Calculated properties

Crystal & Theory & Remark & Result \\
\hline
amorphous Al61Zr31Hf8 oxide & r²SCAN+rVV10 & a learned potential made the glass & mass density ρ$_{m}$ 4.662 g/cm^3; tensile modulus 145 GPa; ⟨CN_cation⟩ 5.36; mean bond length 1.961 angstrom; E$_{form}$ -3.41 eV atom⁻¹ \\
non-crystalline Cu$_{57}$Ta$_{37}$Zr$_{6}$ & DFT (r2SCAN) & a learned potential made the glass & mass density ρ$_{m}$ 12.11 g/cm^3; ⟨CN⟩ 12.3; mean bond length 2.758 angstrom; E$_{form}$ 0.124 eV atom⁻¹ \\
57.3Ta$_{2}$O$_{5}$·38.7SiO$_{2}$·4Ga$_{2}$O$_{3}$ glass & DFT (r2SCAN) & a learned potential made the glass & zero-frequency dielectric constant 12.5 \\
amorphous Hf77Si15Zr8 oxynitride with 42% N & r²SCAN+rVV10 & a learned potential made the glass & mass density ρ$_{m}$ 8.632 g/cm^3; tensile modulus 149 GPa; ⟨CN_cation⟩ 5.67; mean bond length 2.087 angstrom; E$_{form}$ -2.70 eV atom⁻¹ \\
Zr$_{0.8}$Mg$_{0.12}$Sr$_{0.08}$O$_{1.643}$N$_{0.105}$ glass & DFT (r2SCAN) & a learned potential made the glass & zero-frequency dielectric constant 22.8 \\
57.5In$_{2}$O$_{3}$·26.8MgO·15.7SnO$_{2}$ glass & r²SCAN with HSE06's shift & a learned potential made the glass & n at 633 nm 2.084 \\
Si$_{16}$Sb$_{20}$Se$_{64}$ glass & DFT (r2SCAN) & a learned potential made the glass & zero-frequency dielectric constant 14.7 \\
amorphous Hf48Y20Al17La15 oxide & r²SCAN with HSE06's shift & a learned potential made the glass & computed E$_{Tauc}$ 5.54 eV; n at 633 nm 2.013 \\
Si$_{55}$C$_{21}$N$_{11}$H$_{13}$ glass (at.%, mass density 2.528 g cm⁻³) & DFT (r2SCAN) & a learned potential made the glass & zero-frequency dielectric constant 12.5 \\
75.8SiO$_{2}$·24.2Al$_{2}$O$_{3}$ glass & r²SCAN+rVV10 & a learned potential made the glass & mass density ρ$_{m}$ 2.390 g/cm^3; tensile modulus 77.9 GPa; ⟨CN_cation⟩ 4.06; mean bond length 1.681 angstrom; E$_{form}$ -3.00 eV atom⁻¹ \\
Ge$_{11.5}$As$_{47}$Se$_{36.5}$S$_{5}$ glass & a learned potential & - & ρ$_{mass}$ 4.204 g/cm^3; number density 34.21 atoms/nm³; ⟨r⟩ 2.715 \\
(In$_{2}$O$_{3}$)$_{0.389}$(SnO$_{2}$)$_{0.333}$(ZnO)$_{0.278}$ glass & r²SCAN+rVV10 & a learned potential made the glass & mass density ρ$_{m}$ 6.652 g/cm^3; tensile modulus 115 GPa; ⟨CN_cation⟩ 5.47; mean bond length 2.113 angstrom; E$_{form}$ -1.75 eV atom⁻¹ \\
amorphous Si62Ca29Zr9 oxide & DFT (r2SCAN) & a learned potential made the glass & zero-frequency dielectric constant 7.45 \\
Si$_{43}$C$_{15}$N$_{42}$ glass (at.%, mass density 2.741 g cm⁻³) & r²SCAN with HSE06's shift & a learned potential made the glass; this method failed a lab check: refractive index & n at 633 nm 2.216 \\
Si$_{0.63}$Sr$_{0.25}$Al$_{0.12}$O$_{1.087}$N$_{0.402}$ glass & r²SCAN+rVV10 & a learned potential made the glass & mass density ρ$_{m}$ 3.167 g/cm^3; tensile modulus 91.8 GPa; ⟨CN_cation⟩ 4.71; mean bond length 2.042 angstrom; E$_{form}$ -2.57 eV atom⁻¹ \\
Ge$_{23}$Sb$_{11}$Se$_{42}$S$_{24}$ glass & r²SCAN+rVV10 & a learned potential made the glass & mass density ρ$_{m}$ 3.975 g/cm^3; tensile modulus 17.3 GPa; ⟨CN⟩ 2.58; mean bond length 2.389 angstrom; E$_{form}$ -0.220 eV atom⁻¹ \\
Al$_{0.93}$Si$_{0.07}$O$_{0.784}$N$_{0.501}$ glass & DFT (r2SCAN) & a learned potential made the glass & zero-frequency dielectric constant 8.86 \\
amorphous Sb46Te29S25 & r²SCAN with HSE06's shift & a learned potential made the glass & n at 1550 nm 4.354 \\
(SiO$_{2}$)$_{0.889}$(B$_{2}$O$_{3}$)$_{0.111}$ glass & DFT (r2SCAN) & a learned potential made the glass & zero-frequency dielectric constant 3.72 \\
amorphous As39Se48Te13 & DFT (r2SCAN) & a learned potential made the glass & zero-frequency dielectric constant 13.1 \\
Ge$_{8}$Te$_{20}$Se$_{72}$ glass & r²SCAN with HSE06's shift & a learned potential made the glass & n at 1550 nm 3.053 \\
amorphous Al45Si43P12 oxide & r²SCAN with HSE06's shift & a learned potential made the glass & computed E$_{Tauc}$ 6.66 eV; n at 633 nm 1.536 \\
40.8Al$_{2}$O$_{3}$·31SrO·28.2HfO$_{2}$ glass & DFT (r2SCAN) & a learned potential made the glass & zero-frequency dielectric constant 10.9 \\
Ge$_{27}$As$_{27}$Se$_{20}$S$_{26}$ glass & r²SCAN with HSE06's shift & a learned potential made the glass & n at 1550 nm 2.862 \\